DFT results

At the PBEsol level, substitutional calcium on the scandium site (Ca_Sc) in 2H-ScCuO2 (1 in every 8 substituted) shows a substitution energy of 2.9 eV. According to optB86b-vdW, a neutral missing iridium atom (v_Ir) (site 2 of 2) in Ti6Ir7Al16 (No. 225) (29-atom supercell) has a density of states within about 0.4 eV of the Fermi level of 0.532 states/eV per atom. According to HSE06, a neutral missing yttrium atom (v_Y) in YPdAs (No. 157) (27-site supercell, all Δμ = 0 relative to the elemental phases) (remark: doubtful: it includes the strain energy of another functional's geometry) has a formation energy of 4.4 eV. At the r2SCAN level, the (11-20) surface of PtCu2Al2 (P3m1) (6.1 Å film) shows a work function of 4.7 eV. At the LDA level, a (100) thin film of chromium diphosphide (CrP2) (roughly 7 Å in thickness, outermost Cr sites occupied by Mo) shows a density of states within about 0.2 eV of the Fermi level of 0.537 states/eV per atom. According to PBEsol, Hf2ZrTi3In2 (No. 69) has a formation energy of -0.2 eV/atom. According to r2SCAN, the CoPd2(001) surface (No. 71) (16.2 Å thick) has a surface energy of 1.7 J/m2. At the PBEsol level, the tetragonal diiron boride(101) surface (No. 140) (6.4 Å thick) shows a surface energy of 3.1 J/m2. At the SCAN level, AlGaIn6N6As2 (No. 8) (remark: doubtful: it includes the strain energy of another functional's geometry) shows an energy of mixing from AlIn3N3As and GaIn3N3As in the Pm structure of -0.187 meV/atom. At the DD-r2SCANH level, the neutral chlorine self-interstitial (Cl_i) in Na2ScTlCl6 (No. 146) (40-atom supercell) shows a calculated widest gap near the Fermi level of 3.196 eV, a calculated gap between filled and empty levels of 2.582 eV, a net spin moment of the cell of 1 μB and a largest spin moment on one atom of 0.362 μB. At the BEEF-vdW level, a neutral missing scandium atom (v_Sc) in ScTiSnN (No. 164) (32-site supercell, all Δμ = 0 relative to the elemental phases) (remark: doubtful: it includes the strain energy of another functional's geometry) shows a formation energy of 3.0 eV. At the AM05 level, a neutral missing titanium atom (v_Ti) (next to 1 Co, 5 Pt, 5 Si and 4 Ti) in Ti4CoPt3Si4 (No. 6) (24-site supercell, all Δμ = 0 relative to the elemental phases) (remark: doubtful: it includes the strain energy of another functional's geometry) shows a formation energy of 3.9 eV.